formula; space group; system; method; remark; result
Ag1 C4 Cu3 N4 O4; P-1, No. 2; -; TM; -; hole mass (harmonic mean over directions) 1.528 m_e
Mg1 S3 Te2 Zn4; R3m, No. 160; -; OFR2; -; hole mass (harmonic mean over directions) 0.381 m_e
Al2 Ca1 In2 Se7 Sr1 Te1; P1, No. 1; -; DFT-r2SCAN; doubtful; hole mass (harmonic mean over directions) 0.756 m_e
Al1 Cs1 Se2; Ama2, No. 40; -; DFT-r2SCAN; doubtful; hole mass (harmonic mean over directions) 2.299 m_e
In3 Li1 Na2 Nb3 Rh3; Imm2, No. 44; -; BLYP; doubtful; hole mass (harmonic mean over directions) 0.305 m_e
Al1 As1 S1 Si1; P3m1, No. 156; -; r2SCAN+D3(BJ); -; hole mass (harmonic mean over directions) 0.498 m_e
Sn4GeS4Se6; Cm; sheet, 2 layers; r2SCAN+D3(BJ)-ATM; -; hole mass (harmonic mean over directions) 0.375 m_e
In2Bi2SSeTe4; Cm; -; r2SCAN+D3(BJ); -; "hole mass (harmonic mean over directions) 0.476 m_e; energy of mixing from In4SSeTe4 and Bi4SSeTe4 in the Cm structure 13.21 meV/atom"